DFT results

Crystal; Case; Functional; Remark; Average length of the stretching bonds [angstrom]
a-SiO2 (4.1 OH/nm²); "band of the Si-O stretch of OH bonded to Si (mixed with the bend of OH bonded to Si; motion of the slab's own bonds; the higher in wavenumber of 2 such; 2 modes per cell) at the reacting site before the step O-H* + (O)2MoCl3* → (O)3MoCl2* + HCl (earlier: MoCl5 binds at O-H and loses Cl as HCl, then the grafted group loses Cl as HCl to another O-H), lateral cell size 1.5 nm²"; r2SCAN+rVV10; one small patch, and a learned potential made the glass; 1.629
a-InGaZnO4 (6.9 OH/nm²); "band of the Si-H stretch of SiH3 bonded to O (the highest in wavenumber of 3 such; one mode per cell) at the reacting site before the step O-H* + O-SiH3* → (O)2SiH2* + H2 (earlier: SiH3(NiPr2) binds at O-H and loses NiPr2 as HNiPr2), lateral cell size 1.2 nm²"; PBEsol; one small patch, and a learned potential made the glass; 1.496